DFT results

GGA-PBEsol run on CoSc2SiGe [No. 12], (001) surface plane, t_film = 8.3 Å finished: E_vac − EF = 3.50 eV
GGA-PBEsol run on Al5CoSc [No. 123], iron-for-cobalt substitution, substitution level 1/4 finished: energy of substitution = 0.49 eV
HSE run on silicon mononitride [No. 58] finished: strong optical absorption onset E_onset at 10 μm⁻¹ = 4.333 eV, reflectivity at 589 nm = 13.16 %, real part of the complex refractive index at 589 nm = 2.138, Im(ñ) at 589 nm = 0.000, real part of the complex refractive index at 193 nm = 1.866, Im(ñ) at 193 nm = 0.879; vs measured: SiN (phase not stated): refractive index 2.2 (at 1550 nm, LPCVD film, nominal composition)
SOGGA11 run on Y4AsSe3 [No. 139], phosphorus-for-selenium substitution (site 1 of 2), substitution level 1/12 finished: density of states N(E) averaged over approximately EF ± 0.4 eV = 0.398 states/eV per atom